First-principles data

CuMnAl2(110) surface (P4/mmm), thickness t = 5.9 Å / DFT-r2SCAN (remark: doubtful: it includes the strain energy of another functional's geometry) / surface energy 1.5 J/m²
211 MAX phase Zr2CAl(10-10) surface, thickness t = 11.4 Å / DFT-r2SCAN / surface energy 2.3 J/m²
CrCo2Si Heusler alloy(110) surface, thickness t = 4.0 Å / DFT-PBE / surface energy 2.1 J/m²
Ni2FeMn(100) surface (I-4m2), thickness t = 3.6 Å / DFT-PBE / surface energy 1.9 J/m²
Si2CGe (P3m1), (11-20) surface, 3.4 Å film / DFT-PBEsol / surface energy 0.5 J/m²
ordered Zr0.5Ti0.5S2(010) surface (P2_1/m), thickness t = 7.3 Å / DFT-PBE (remark: doubtful: it includes the strain energy of another functional's geometry) / surface energy 0.5 J/m²
rocksalt LaAs(001) surface (Fm-3m), thickness t = 9.2 Å / DFT-PBEsol / surface energy 0.7 J/m²
ordered NiGe0.5Si0.5(010) surface (P2_1/m), thickness t = 3.4 Å / WC (remark: doubtful: it includes the strain energy of another functional's geometry) / surface energy 1.8 J/m²
L21 SnFeRu2(110) surface, thickness t = 6.5 Å / DFT-PBEsol / surface energy 2.0 J/m²
ScGa2InN4(11-20) surface (P3m1), thickness t = 8.4 Å / r²SCAN+SOC (remark: doubtful: it includes the strain energy of another functional's geometry) / surface energy 1.4 J/m²
PtSeTe(10-10) surface (P-3m1), thickness t = 17.0 Å / PET-OMAD-S (machine-learned potential) / surface energy 0.7 J/m²
NbPSe(100) surface (Immm), thickness t = 6.9 Å / DFT-PBEsol / surface energy 1.4 J/m²
SnFe3(110) surface (Fm-3m), thickness t = 8.4 Å / DFT-r2SCAN (remark: doubtful: it includes the strain energy of another functional's geometry) / surface energy 1.3 J/m²
γ-AlTi(110) surface, thickness t = 10.0 Å / LDA (VWN) (remark: doubtful: it includes the strain energy of another functional's geometry) / surface energy 1.9 J/m²
InSc2N3(10-10) surface (P-3m1), thickness t = 11.2 Å / DFT-r2SCAN / surface energy 3.1 J/m²
ordered Hf0.5Zr0.5O2(100) surface (Cmmm), thickness t = 3.4 Å / CHGNet 0.3.0 (machine-learned potential) / surface energy 1.6 J/m²